| Formula | Space group | System | Method | Result |
|---|---|---|---|---|
| Ba6 Ni5 O15 | R32, rhombohedral | +1% biaxial strain in the (10-10) plane | DFT-HSE06 | magnetic moment per atom 0.1 μB per atom |
| Pd2CuSn | Fm-3m | - | DFT-r2SCAN | formation energy per atom -0.4 eV atom⁻¹ |
| GeIBr2 | C2/m | at 3 GPa | HSE06+D3 | lattice parameter a 6.633 angstrom; cell length b 11.04 angstrom; c-axis lattice parameter 7.426 angstrom; theoretical density 4.672 g/cm³; average nearest-neighbor distance ⟨d_NN⟩ 2.328 angstrom; shortest Ge–neighbor distance in the first coordination shell 2.281 angstrom |
| F4 Rb1 Sb1 | C2, monoclinic | - | DFT-r2SCAN | Hill-averaged shear modulus G_H 8.29 GPa; modulus of elasticity (Hill average) 21.88 GPa; longitudinal wave velocity of the polycrystalline aggregate 2.771 km s⁻¹; speed of sound (shear waves, polycrystal) 1.428 km s⁻¹; elastic Debye temperature θ_D 177.5 K |
| La2Sb | I4/mmm | +3.6% biaxial strain in the (001) plane, other dimensions held | DFT-r2SCAN | average nearest-neighbor distance ⟨d_NN⟩ 3.385 angstrom; shortest Sb–neighbor distance in the first coordination shell 3.372 angstrom; maximum distance from Sb to its first-shell neighbors 3.490 angstrom |
| Co1 In3 Pd4 | P2/m, monoclinic | -0.8% biaxial strain in the (001) plane | PBEsol+DMFT | highest long-lived on-site d-electron moment in the paramagnetic (PM) phase 1.470 μ_B; largest equal-time local magnetic moment of any d shell 1.768 μ_B; quasiparticle mass enhancement 4.467 |
| In1 La1 O4 Rb2 | P2/m, monoclinic | on the lattice of Rb2LaYO4 | vdW-DF-cx | electron band mass 0.31 m_0 |
| S2 Sc2 Se1 | R-3m, rhombohedral | - | PET-OMAD-S+D3(BJ) (machine-learned potential) | volume 20 Å³ per atom |